Calculated properties

Crystal	System	Theory	Remark	Result
bilayer of GaSe-type GaInS2 (S-In-Ga-S from the bottom) on GaSe-type GaInS2 (S-Ga-In-S from the bottom) midway between AbbA BccB and AbbA CaaC stacking	sites lettered from the bottom, anions in capitals	rev-vdW-DF2	not checked against measurements	relative energy with respect to AbbA BccB stacking 15.02 meV per unit cell; vertical distance between the nearest atomic planes of adjacent layers 3.110 Å
bilayer of GaSe-type Ga2SeTe (Te-Ga-Ga-Se from the bottom) on GaSe-type Ga2SeTe (Se-Ga-Ga-Te from the bottom) with its upper layer shifted 5/12 of the cell's long diagonal from AbbA AbbA stacking	sites lettered from the bottom, anions in capitals, AbbA BccB is at 1/3	r2SCAN+rVV10	not checked against measurements	relative energy with respect to AbbA BccB stacking 8.60 meV per unit cell; vertical distance between the nearest atomic planes of adjacent layers 3.669 Å; electrostatic potential step Δφ across the slab (vacuum above minus below) -18.0 mV
parallel bilayer of GaSe-type InS in AbbA AbbA stacking	sites lettered from the bottom, anions in capitals	HSE06-D3(BJ) on r2SCAN+rVV10 geometries	not checked against measurements; sensitive to the layer spacing, which this method didn't relax	relative energy with respect to AbbA BccB stacking 126.45 meV per unit cell
bilayer of GaSe-type Ga2SSe (S-Ga-Ga-Se from the bottom) on GaS with its upper layer shifted 7/12 of the cell's long diagonal from AbbA AbbA stacking	sites lettered from the bottom, anions in capitals, strained to a common lattice, AbbA BccB is at 1/3	r2SCAN+rVV10	not checked against measurements	relative energy with respect to AbbA BccB stacking 8.19 meV per unit cell; vertical distance between the nearest atomic planes of adjacent layers 3.246 Å; electrostatic potential step Δφ across the slab (vacuum above minus below) 219.9 mV
a bilayer of GaSe-type GaInS2 (S-In-Ga-S from the bottom) on GaSe with its upper layer shifted 5/12 of the cell's long diagonal from AbbA AbbA stacking	sites lettered from the bottom, anions in capitals, strained to a common lattice, AbbA BccB is at 1/3	r2SCAN+rVV10	not checked against measurements	relative energy with respect to AbbA BccB stacking 7.68 meV per unit cell; vertical distance between the nearest atomic planes of adjacent layers 3.260 Å; electrostatic potential step Δφ across the slab (vacuum above minus below) 329.8 mV
bilayer of GaSe-type In2SSe (S-In-In-Se from the bottom) in AbbA AbbA stacking	sites lettered from the bottom, anions in capitals	rev-vdW-DF2	not checked against measurements; sensitive to the choice of valence shells	relative energy with respect to AbbA BccB stacking 88.23 meV per unit cell; vertical distance between the nearest atomic planes of adjacent layers 3.721 Å